crystal & space group & system & method & remark & result \\
\hline
LuCu2Ni2In & P-4m2 & - & PBEsol & - & cell volume per atom 14.2 Å³/atom \\
NiAgPt5 & R3m & - & EAM (force field) & - & elastic constant C$_{44}$ 51.58 GPa; polycrystalline Poisson's ratio ν (Hill average) 0.374; longitudinal sound velocity v$_{l}$ (polycrystalline) 4.009 km/s; polycrystalline shear wave velocity 1.796 km/s; Θ$_{D}$ (elastic) 246.0 K \\
chromium tantalum niobium germanide CrTa$_{4}$NbGe$_{6}$ & P2/m & - & PET-OMat-S (machine-learned potential) & - & G$_{H}$ 34.44 GPa; aggregate Young's modulus Y (VRH) 93.44 GPa; polycrystalline Poisson's ratio ν (Hill average) 0.357; longitudinal sound velocity v$_{l}$ (polycrystalline) 3.911 km/s; polycrystalline shear wave velocity 1.846 km/s; Θ$_{D}$ (elastic) 236.6 K \\
WS3 & Pm-3m & -0.5% uniaxial strain along [111] & PBEsol & doubtful: the k-mesh, or the interpolation on it, may be too coarse & cell volume per atom 25.0 Å³/atom \\